Within DFT-PBEsol, TiTa2Mo3 (P4/mmm) is found to have a density of states within about 0.4 eV of the Fermi level of 1.057 states/eV per atom.

A neutral Pt antisite on the Pd site in CaPt3PdB (P6/mmm, no. 191) (36-atom supercell) was studied in DFT-PBEsol, where its density of states within about 0.4 eV of the Fermi level equals 0.449 states/eV per atom.

Within GAM, Cd on the Zn site (12-fold site) in Sc2Cu2Zn3 (C2/m, no. 12) (1 out of 12) is found to have a density of states within about 0.4 eV of the Fermi level of 0.590 states/eV per atom.

Within DFT-PBEsol, Au on the Ag site in LuAgSn (P-62m, no. 189) (11.1% Au-doped) is found to have a density of states within about 0.4 eV of the Fermi level of 0.195 states/eV per atom.

FePtCu3 (Cm, no. 8) was studied in DFT-PBEsol, where its density of states within about 0.4 eV of the Fermi level equals 0.551 states/eV per atom, its spin polarisation near the Fermi level equals -36.93 % and its largest spin moment on one atom equals 2.678 μB.

Within MGGAC, neutral C at an interstitial site in YbRhIn5 (P4/mmm, no. 123) (28-atom supercell) (remark: doubtful) is found to have a density of states within about 0.4 eV of the Fermi level of 0.328 states/eV per atom.

Within hybrid DFT (HSE06), In on the Pd site (site 1 of 3) in Co4Pd3Ni3 (P3m1, no. 156) (16.7% In-doped) is found to have a density of states within about 0.4 eV of the Fermi level of 0.436 states/eV per atom, a spin polarisation near the Fermi level of -44.20 %, a net spin moment of the cell of 22.3 μB and a largest spin moment on one atom of 2.330 μB.

A neutral native C interstitial in Ta5TiC5Si (Cm, no. 8) (36-atom supercell) was studied in DFT (r2SCAN), where its density of states within about 0.4 eV of the Fermi level equals 0.328 states/eV per atom.

Hf4IrAs (P4/mcc, no. 124) was studied in DFT (LDA), where its density of states within about 0.4 eV of the Fermi level equals 0.847 states/eV per atom.

Within r²SCAN+D3(BJ), Hf on the Ta site (site 1 of 2) in 4Hc-tantalum(IV) selenide (1 out of 16) (remark: doubtful: the cells may differ in a second way, such as a distortion that only some of them made, so their differences needn't come from the stated change) is found to have a density of states within about 0.4 eV of the Fermi level of 0.545 states/eV per atom.

Cr3MoC2 (Fmm2, no. 42) was studied in MN15-L, where its density of states within about 0.4 eV of the Fermi level equals 0.760 states/eV per atom.

Within DFT-PBEsol, a neutral In-on-La antisite (14-fold site) in La9In3C2 (P-3m1) (28-atom cell) is found to have a density of states within about 0.4 eV of the Fermi level of 0.830 states/eV per atom.